Relaxed structures from a DFT study of interstitial O near the interface of SiO2 on the polar faces of 4H-SiC

They can include metastable forms and reference structures, such as a clean host or a free molecule. Learned potentials proposed many of the starting structures, and made any amorphous part.

A periodic cell (C91H8O64Si120, charge -1, net moment 1 μB), relaxed in HSE06:
283
Lattice="11.0972 0 0 -0.4268 11.089 0 -0.8096 0.6209 25.9901" pbc="T T T"
C 4.061 4.62 0.442
C 4.94 1.656 0.643
C 6.188 6.877 0.625
C 3.164 7.646 0.558
C 7.973 1.06 0.736
C 7.043 3.899 0.743
C 0.976 5.304 0.678
C 8.281 9.037 0.693
C 5.321 9.88 0.678
C 10.858 0.12 0.775
C 1.893 2.385 0.768
C 10.021 3.061 0.793
C 9.192 6.075 0.806
C 0.191 8.296 0.809
C 2.328 10.568 0.757
Si 2.766 5.859 1.1
Si 3.634 2.914 1.224
Si 5.728 5.152 1.237
Si 4.897 8.134 1.186
Si 6.603 2.194 1.349
Si 7.855 7.325 1.336
Si 1.912 8.818 1.332
Si 7.038 10.341 1.256
Si 1.47 0.666 1.389
Si 0.617 3.591 1.385
Si 8.736 4.328 1.39
Si -0.211 6.584 1.433
Si 9.987 9.502 1.382
Si 4.048 11.059 1.352
Si 9.64 1.376 1.506
C 2.685 5.819 3.02
C 4.913 8.195 3.01
C 5.758 5.084 3.134
C 6.596 2.156 3.236
C 3.623 2.911 3.165
C 7.866 7.32 3.229
C 1.923 8.795 3.233
C 7.044 10.32 3.181
C 4.038 11.049 3.234
C 1.475 0.664 3.268
C 9.605 1.392 3.341
C 0.621 3.605 3.265
C 8.738 4.361 3.264
Si 4.445 6.392 3.286
C -0.222 6.574 3.29
C 10.005 9.521 3.264
Si 6.174 0.43 3.849
Si 5.317 3.406 3.834
Si 2.342 4.148 3.807
Si 7.42 5.59 3.844
Si 1.517 7.05 3.841
Si 6.562 8.577 3.799
Si 3.644 9.295 3.84
Si 3.194 1.187 3.851
Si 0.215 1.895 3.918
Si 8.296 2.64 3.887
Si 10.449 4.846 3.885
Si 9.576 7.799 3.88
Si 0.633 10.015 3.878
Si 8.727 10.751 3.892
O 4.397 6.844 4.851
C 2.34 4.128 5.741
C 6.563 8.551 5.735
C 6.172 0.414 5.753
C 3.188 1.173 5.764
C 0.2 1.89 5.799
C 8.297 2.629 5.774
C 5.317 3.378 5.751
C 10.44 4.845 5.773
C 7.429 5.59 5.75
C 1.507 7.056 5.758
C 9.578 7.8 5.773
C 3.625 9.297 5.771
C 0.627 10.019 5.779
C 8.719 10.746 5.78
C 4.437 6.315 6.143
Si 1.486 0.662 6.4
Si 9.576 1.388 6.382
Si 6.586 2.131 6.375
Si 3.614 2.895 6.386
Si 0.636 3.624 6.378
Si 8.723 4.359 6.371
Si 5.76 5.067 6.446
Si -0.215 6.574 6.369
Si 7.849 7.324 6.357
Si 1.923 8.788 6.386
Si 10.011 9.524 6.394
Si 7.006 10.266 6.391
Si 4.04 11.022 6.391
Si 2.703 5.81 6.507
Si 4.888 8.09 6.493
C 7.852 7.334 8.246
C 1.479 0.669 8.298
C 9.576 1.389 8.261
C 6.58 2.127 8.27
C 3.611 2.89 8.299
C 0.64 3.627 8.268
C 8.727 4.356 8.261
C 5.735 5.099 8.318
C -0.218 6.579 8.257
C 1.91 8.795 8.291
C 10.009 9.533 8.287
C 7.012 10.283 8.297
C 4.036 11.029 8.302
C 2.725 5.832 8.379
C 4.894 8.11 8.374
Si 9.155 6.117 8.83
Si 7.874 0.917 8.918
Si 4.88 1.657 8.948
Si 1.907 2.401 8.93
Si 10.037 3.103 8.852
Si 6.997 3.848 8.87
Si 6.162 6.84 8.924
Si 0.197 8.3 8.905
Si 8.292 9.047 8.907
Si 2.333 10.523 8.921
Si -0.665 11.264 8.908
Si 4.027 4.603 8.956
Si 1.027 5.339 8.955
Si 3.186 7.574 8.957
Si 5.312 9.812 8.97
C 10.049 3.092 10.718
C 6.986 3.841 10.717
C 9.156 6.122 10.684
C 7.877 0.923 10.836
C 1.904 2.411 10.842
C 6.165 6.831 10.819
C 0.19 8.294 10.802
C 8.291 9.046 10.808
C 2.326 10.525 10.816
C -0.67 11.274 10.805
C 4.877 1.655 10.884
C 4.035 4.608 10.858
C 1.034 5.338 10.857
C 3.187 7.571 10.858
C 5.31 9.802 10.868
Si 8.733 4.354 11.106
Si 1.469 0.676 11.414
Si 5.771 5.091 11.41
Si -0.268 6.563 11.414
Si 7.88 7.301 11.403
Si 1.891 8.802 11.433
Si 10.01 9.543 11.4
Si 9.585 1.425 11.458
Si 6.604 2.161 11.467
Si 3.597 2.9 11.516
Si 0.596 3.617 11.473
Si 2.756 5.844 11.474
Si 4.899 8.068 11.484
Si 7.022 10.285 11.457
Si 4.017 11.006 11.499
C 8.741 4.341 12.83
C 1.472 0.678 13.275
C 5.817 5.081 13.291
C -0.291 6.534 13.316
C 7.9 7.27 13.3
C 1.871 8.799 13.308
C 10.012 9.559 13.273
C 7.02 10.281 13.346
C 9.58 1.453 13.439
C 6.618 2.176 13.401
C 0.559 3.624 13.425
C 2.779 5.86 13.378
C 4.916 8.058 13.427
C 4.012 10.983 13.421
C 3.578 2.921 13.479
Si 7.638 5.436 13.806
Si 8.355 2.882 13.884
Si 10.192 4.793 13.86
Si 4.551 6.299 13.936
Si 1.416 7.074 13.907
Si 9.593 7.817 13.859
Si 0.612 10.047 13.892
Si 8.727 10.777 13.939
Si 6.165 0.428 13.977
Si 3.155 1.148 13.975
Si 0.22 1.872 14.001
Si 5.345 3.413 13.975
Si 6.661 8.527 13.973
Si 3.549 9.217 14.045
Si 2.242 4.195 14.051
C 8.719 4.405 15.146
H 1.254 7.146 15.355
O 9.539 7.949 15.49
O 0.66 10.214 15.538
O 6.053 0.429 15.593
O 2.943 1.028 15.605
O 5.501 3.627 15.608
O 4.784 6.162 15.567
O 6.99 8.564 15.605
O 8.736 10.516 15.572
O 0.42 1.656 15.663
O 1.983 4.482 15.667
O 3.312 8.942 15.663
Si 8.485 9.007 16.134
Si 1.52 0.542 16.226
H 8.7 4.444 16.231
Si 5.172 4.913 16.531
H 10.39 1.772 17.07
Si 2.386 5.135 17.099
O 2.428 6.749 17.099
Si 3.062 8.245 17.118
Si 6.21 0.748 17.151
O 7.442 1.773 17.317
O 3.865 4.574 17.417
O 4.879 1.467 17.743
O 6.254 5.275 17.667
O 8.739 8.949 17.703
O 4.52 8.185 17.796
O 1.214 11.49 17.826
O 10.011 1.56 17.932
O 6.052 10.409 17.879
O 2.068 9.094 18.072
O 1.483 4.584 18.319
Si 8.6 2.16 18.374
O 8.696 3.782 18.5
Si 5.557 9.069 18.645
O 8.925 6.479 18.707
Si 8.369 7.986 18.939
Si 1.461 10.316 18.943
O 6.759 8.071 19.046
Si 4.533 2.215 19.141
O 2.971 2.6 19.259
Si 5.86 5.033 19.261
O 5.46 3.482 19.423
Si 8.679 5.07 19.483
Si 1.866 3.704 19.64
O 0.045 10.014 19.644
H 4.816 5.934 19.737
O 8.171 1.46 19.765
O 4.832 9.55 19.989
O 7.208 5.22 20.137
O 0.513 2.997 20.174
O 2.488 10.654 20.169
O 4.935 1.156 20.279
O 9.027 8.589 20.266
O 9.778 4.846 20.633
Si 4.038 10.761 20.677
Si 10.074 9.685 20.811
O 2.423 4.651 20.853
Si 8.663 1.164 21.269
Si -0.522 3.592 21.284
O 9.233 10.976 21.295
O 9.531 2.458 21.722
O 1.024 6.678 21.729
O -0.247 9.007 22.053
O 7.332 0.947 22.175
Si 1.646 5.24 22.157
O 4.518 10.679 22.217
O 0.412 4.204 22.471
Si 0.181 7.621 22.742
Si 5.626 11.531 23.059
O 9.95 6.793 23.196
O 2.538 5.491 23.473
O 5.223 1.561 23.837
O 1.158 7.912 23.994
O 8.809 4.461 24.103
O 4.146 3.699 24.174
O 5.072 6.009 24.247
O 3.944 8.21 24.228
O 6.692 8.269 24.222
O 9.758 2.043 24.329
O 2.362 10.135 24.286
O 8.732 10.385 24.344
O 6.201 10.665 24.27
O 0.005 11.278 24.339
O 2.634 1.599 24.374
Si 9.562 5.879 24.47
Si 3.694 5.167 24.572
Si 2.441 8.583 24.722
Si 4.087 2.221 24.753
Si 5.335 7.527 24.766
Si 7.334 9.674 24.826
Si 1.506 11.335 24.907
Si 9.639 11.643 24.906
Si 8.796 3.131 25.065
O 7.453 2.148 25.346
O -0.129 5.656 25.269
O 8.534 6.765 25.357
H 6.296 4.473 25.642
H 4.504 10.629 25.587
H 0.997 3.011 25.665
H -0.642 8.872 25.705

A periodic cell (C91H8O64Si120, charge -2), relaxed in HSE06:
283
Lattice="11.0972 0 0 -0.4268 11.089 0 -0.8096 0.6209 25.9901" pbc="T T T"
C 4.075 4.628 0.482
C 3.17 7.631 0.626
C 7.964 1.054 0.749
C 4.938 1.636 0.652
C 0.965 5.302 0.699
C 6.173 6.854 0.678
C 8.268 9.036 0.712
C 5.308 9.841 0.748
C 2.32 10.583 0.74
C 10.852 0.119 0.782
C 1.889 2.393 0.774
C 10.013 3.059 0.8
C 7.033 3.896 0.796
C 9.188 6.07 0.82
C 0.161 8.288 0.773
Si 2.747 5.829 1.15
Si 3.635 2.903 1.249
Si 5.734 5.138 1.321
Si 4.908 8.103 1.305
Si 1.867 8.84 1.317
Si 7.027 10.336 1.285
Si 1.467 0.672 1.396
Si 6.595 2.183 1.374
Si 0.609 3.593 1.4
Si 8.735 4.327 1.417
Si 7.856 7.319 1.366
Si 9.979 9.499 1.393
Si 4.033 11.039 1.386
Si 9.633 1.373 1.516
Si -0.214 6.588 1.456
C 2.72 5.72 3.009
C 5.022 8.115 3.119
C 1.795 8.908 3.136
C 3.63 2.874 3.173
C 5.715 5.127 3.21
C 7.904 7.316 3.245
C 7.042 10.34 3.199
C 1.459 0.7 3.272
C 9.6 1.398 3.348
C 6.59 2.153 3.255
C 0.6 3.609 3.274
C 8.736 4.362 3.284
C -0.198 6.581 3.301
C 9.971 9.534 3.27
C 4.027 11.009 3.254
Si 5.308 3.408 3.846
Si 2.34 4.108 3.788
Si 4.371 6.429 3.834
Si 6.628 8.585 3.81
Si 6.146 0.421 3.863
Si 3.199 1.156 3.857
Si 0.205 1.911 3.925
Si 8.293 2.64 3.897
Si 10.452 4.87 3.897
Si 7.42 5.599 3.858
Si 1.607 7.111 3.861
Si 9.607 7.795 3.89
Si 3.574 9.173 3.876
Si 0.592 10.056 3.856
Si 8.716 10.763 3.902
O 3.184 7.553 4.353
C 2.344 4.13 5.725
C 6.592 8.569 5.732
C 6.172 0.421 5.766
C 3.184 1.183 5.771
C 0.2 1.903 5.805
C 8.296 2.632 5.783
C 5.321 3.373 5.758
C 10.436 4.846 5.786
C 7.452 5.591 5.761
C 4.514 6.291 5.797
C 1.416 7.056 5.812
C 9.573 7.809 5.784
C 3.618 9.365 5.818
C 0.614 10.038 5.771
C 8.72 10.759 5.788
Si 1.483 0.668 6.393
Si 9.579 1.397 6.383
Si 6.586 2.134 6.375
Si 3.611 2.904 6.375
Si 0.647 3.638 6.371
Si 8.731 4.36 6.372
Si 5.753 5.091 6.391
Si 2.765 5.859 6.373
Si -0.245 6.574 6.4
Si 7.855 7.331 6.355
Si 4.876 8.063 6.363
Si 1.906 8.793 6.38
Si 10.011 9.532 6.389
Si 7.009 10.274 6.388
Si 4.039 11.048 6.411
C 7.857 7.333 8.247
C 1.479 0.673 8.298
C 9.578 1.392 8.265
C 6.583 2.126 8.272
C 3.615 2.891 8.293
C 0.647 3.631 8.264
C 8.731 4.355 8.266
C 5.741 5.099 8.282
C 2.758 5.841 8.295
C -0.233 6.577 8.283
C 4.889 8.068 8.282
C 1.901 8.803 8.295
C 10.009 9.537 8.289
C 7.013 10.28 8.294
C 4.038 11.039 8.318
Si 10.043 3.108 8.846
Si 9.152 6.114 8.837
Si 7.874 0.916 8.912
Si 4.883 1.661 8.946
Si 1.912 2.404 8.918
Si 6.997 3.851 8.85
Si 4.035 4.612 8.918
Si 1.051 5.35 8.91
Si 6.161 6.831 8.89
Si 3.187 7.569 8.909
Si 0.195 8.301 8.901
Si 8.294 9.045 8.898
Si 5.306 9.787 8.921
Si 2.332 10.525 8.914
Si -0.663 11.266 8.902
C 10.054 3.093 10.716
C 6.987 3.842 10.705
C 9.153 6.119 10.69
C 7.878 0.921 10.833
C 1.909 2.41 10.836
C 4.038 4.609 10.835
C 1.05 5.342 10.83
C 6.164 6.83 10.797
C 3.191 7.569 10.828
C 0.19 8.296 10.801
C 8.294 9.044 10.803
C 5.309 9.786 10.836
C 2.326 10.527 10.813
C -0.668 11.274 10.804
C 4.881 1.656 10.883
Si 8.733 4.351 11.097
Si 1.472 0.676 11.405
Si 9.588 1.425 11.448
Si 5.771 5.091 11.388
Si 2.763 5.845 11.45
Si -0.261 6.561 11.394
Si 7.878 7.299 11.389
Si 1.895 8.8 11.414
Si 10.011 9.542 11.392
Si 7.019 10.279 11.437
Si 6.607 2.162 11.455
Si 3.601 2.903 11.5
Si 0.604 3.622 11.453
Si 4.899 8.061 11.46
Si 4.021 11 11.477
C 8.741 4.335 12.823
C 1.474 0.677 13.27
C 5.818 5.08 13.276
C -0.286 6.53 13.302
C 7.899 7.268 13.29
C 1.876 8.796 13.296
C 10.014 9.557 13.268
C 7.02 10.278 13.333
C 9.582 1.451 13.436
C 6.622 2.175 13.394
C 0.563 3.624 13.416
C 2.783 5.858 13.362
C 4.917 8.054 13.411
C 4.018 10.98 13.408
C 3.581 2.921 13.47
Si 10.194 4.791 13.846
Si 7.639 5.434 13.792
Si 9.595 7.812 13.844
Si 8.357 2.879 13.877
Si 4.553 6.297 13.919
Si 1.42 7.071 13.892
Si 0.616 10.044 13.88
Si 8.728 10.774 13.928
Si 6.168 0.427 13.964
Si 3.16 1.146 13.961
Si 0.223 1.872 13.991
Si 5.348 3.413 13.961
Si 2.246 4.196 14.038
Si 6.662 8.524 13.959
Si 3.554 9.215 14.029
C 8.722 4.405 15.138
H 1.261 7.143 15.34
O 9.539 7.941 15.478
O 0.667 10.209 15.53
O 6.061 0.434 15.585
O 2.95 1.024 15.595
O 5.507 3.627 15.597
O 4.786 6.161 15.553
O 6.989 8.56 15.595
O 8.734 10.51 15.563
O 0.425 1.654 15.657
O 1.993 4.483 15.661
O 3.323 8.942 15.654
Si 8.485 8.999 16.12
Si 1.526 0.539 16.214
H 8.704 4.449 16.223
Si 5.18 4.914 16.515
Si 6.212 0.748 17.142
H 10.389 1.762 17.056
Si 2.397 5.136 17.09
O 2.439 6.75 17.093
Si 3.072 8.246 17.106
O 7.441 1.774 17.327
O 3.876 4.576 17.409
O 4.878 1.463 17.737
O 6.263 5.277 17.653
O 8.745 8.94 17.69
O 4.529 8.186 17.792
O 1.219 11.485 17.817
O 10.014 1.559 17.923
O 6.057 10.41 17.871
O 2.079 9.092 18.066
O 1.501 4.593 18.322
Si 8.605 2.154 18.379
O 8.703 3.776 18.512
Si 5.566 9.071 18.64
O 8.934 6.475 18.71
Si 8.381 7.985 18.934
Si 1.472 10.315 18.937
O 6.77 8.074 19.044
Si 4.54 2.215 19.135
Si 5.867 5.033 19.245
O 2.981 2.609 19.265
O 5.473 3.48 19.408
Si 8.685 5.068 19.489
Si 1.877 3.716 19.647
H 4.819 5.93 19.72
O 0.063 10.009 19.651
O 8.186 1.446 19.769
O 4.843 9.552 19.985
O 7.208 5.224 20.131
O 0.521 3.009 20.173
O 2.503 10.659 20.158
O 4.947 1.159 20.273
O 9.043 8.588 20.258
O 9.778 4.845 20.645
Si 4.051 10.764 20.676
Si 10.092 9.675 20.821
O 2.431 4.657 20.867
Si 8.674 1.154 21.278
Si -0.513 3.592 21.292
O 9.248 10.967 21.3
O 9.544 2.451 21.719
O 1.037 6.676 21.762
O -0.234 8.994 22.063
O 7.342 0.934 22.179
Si 1.66 5.237 22.184
O 4.526 10.681 22.214
O 0.422 4.197 22.478
Si 0.192 7.617 22.78
Si 5.629 11.532 23.071
O 9.952 6.791 23.213
O 2.549 5.479 23.5
O 5.227 1.575 23.824
O 1.162 7.905 24.035
O 8.816 4.453 24.105
O 4.144 3.698 24.21
O 2.647 1.587 24.346
O 9.736 2.034 24.333
O 5.081 6.004 24.272
O 3.939 8.194 24.27
O 6.675 8.266 24.271
O 2.354 10.115 24.317
O 6.187 10.663 24.284
O -0.001 11.286 24.331
O 8.716 10.385 24.354
Si 9.559 5.874 24.49
Si 3.705 5.168 24.614
Si 4.09 2.21 24.767
Si 5.325 7.515 24.821
Si 2.445 8.57 24.785
Si 7.321 9.677 24.856
Si 1.503 11.34 24.907
Si 9.635 11.639 24.918
Si 8.786 3.128 25.078
O -0.13 5.666 25.282
O 7.434 2.156 25.358
O 8.512 6.743 25.367
H 4.47 10.523 25.65
H 1 3.027 25.67
H 6.259 4.504 25.693
H -0.722 8.844 25.674
